Computed values

When the fluorine interstitial in m-ZrO₂ (net spin 1 μB at charge 0 and 0 μB at charge -1, in a metastable form at charge -1) is calculated with HSE06 + one-dimensional multiphonon theory (remark: the host also self-traps holes; from an extrapolated curve; near or past the s-wave limit, so it only shows fast capture; such values missed their lab check badly, and real capture can be far faster), the σ_p (direct multiphonon, 300 K, q = -1) is 1.3e-14 cm², the σ_p (direct multiphonon, 150 K, q = -1) is 2.6e-14 cm², the σ_p (direct multiphonon, 450 K, q = -1) is 8.3e-15 cm², the direct multiphonon rate coefficient for hole capture at T = 300 K into the defect with initial charge q = -1 is 8.2e-08 cm³/s and the thermal activation energy of σ_p near 300 K, hole capture by the defect in charge state -1 is -0.03 eV.
We ran HSE06 + one-dimensional multiphonon theory on the iridium interstitial in monoclinic HfO₂ (space group P2₁/c) (net spin 0 μB at charge +1 and 1 μB at charge 0) (remark: one charge is never the lowest (negative U); the carrier changes its orbital on the way; from an extrapolated curve; near or past the s-wave limit, so it only shows fast capture; such values missed their lab check badly, and real capture can be far faster) and found that its direct nonradiative multiphonon electron capture cross section at T = 300 K, initial charge state +1 is 1.8e-14 cm², its direct nonradiative multiphonon electron capture cross section at T = 150 K, initial charge state +1 is 1.8e-15 cm², its direct nonradiative multiphonon electron capture cross section at T = 450 K, initial charge state +1 is 4.2e-14 cm², its direct multiphonon rate coefficient for electron capture at T = 300 K into the defect with initial charge q = +1 is 1.7e-07 cm³/s and its activation energy of the electron capture cross-section near 300 K, charge state +1 is 0.07 eV.